formula & space group & case & theory & remark & result \\
\hline
Cd₃F₂Br₂Cl₂ & No. 69 & -1% uniaxial strain along [001] & DFT-PBE & - & longest distance from F to its first shell of neighbours 2.157 Å; mean transverse strain 0.266 % \\
La₂Y₂N₃F₃ & No. 6 & +1.6% uniaxial strain along [001] & DFT-PBE & - & longest distance from F to its first shell of neighbours 3.149 Å; mean transverse strain -0.614 % \\
SbAsF₆ & No. 6 & +1.8% shear strain between [100] and [010] & PBE+D3(BJ) & doubtful & longest distance from F to its first shell of neighbours 2.008 Å \\
GeF₂ & No. 19 & - & rev-vdW-DF2 & - & longest distance from F to its first shell of neighbours 1.917 Å \\
CuPbF₆ & No. 2 & - & DFT-PBEsol & - & longest distance from F to its first shell of neighbours 2.122 Å \\
Ag₂FBr & No. 38 & at 4 GPa & DFT-PBEsol & - & longest distance from F to its first shell of neighbours 3.069 Å; change in volume -9.679 % \\
Li₄Co₃OF₈ & No. 8 & -2% biaxial strain in the (100) plane & DFT-r2SCAN & - & longest distance from F to its first shell of neighbours 2.239 Å; strain normal to the (100) plane 1.550 % \\
Mg3CoF8 & Cmmm & +1% biaxial strain in the (100) plane & DFT-PBEsol & - & longest distance from F to its first shell of neighbours 2.061 Å; strain normal to the (100) plane -0.423 % \\
HfF2I2 & Cmmm & at 1 GPa & PBE+D3(BJ) & - & longest distance from F to its first shell of neighbours 2.059 Å; change in volume -3.902 % \\
CdZnH₂F₂ & No. 65 & at 10 GPa & DFT-PBEsol & - & longest distance from F to its first shell of neighbours 1.917 Å; change in volume -10.49 % \\
LiCoF₄ & No. 14 & -2% uniaxial strain along [100] & DFT-PBE & not the ground state & longest distance from F to its first shell of neighbours 2.020 Å; mean transverse strain 0.546 % \\
Ag5F3I2 & Immm & at 3 GPa & PBE+D3(BJ) & - & longest distance from F to its first shell of neighbours 2.654 Å; change in volume -4.925 % \\
Pb₂Zr₂N₃F₃ & No. 47 & at 15 GPa & DFT-PBE & - & longest distance from F to its first shell of neighbours 2.251 Å; change in volume -9.928 % \\
LiAgF₄ & No. 14 & at 5 GPa & DFT-PBEsol & - & longest distance from F to its first shell of neighbours 2.001 Å; change in volume -14.16 % \\
Sr₂CaF₆ & No. 71 & +3.6% biaxial strain in the (001) plane & DFT-PBEsol & - & longest distance from F to its first shell of neighbours 3.125 Å; strain normal to the (001) plane -2.885 % \\
CuF2 & Pbca & -1% uniaxial strain along [100] & r2SCAN+D3(BJ) & - & longest distance from F to its first shell of neighbours 1.903 Å; mean transverse strain 0.447 % \\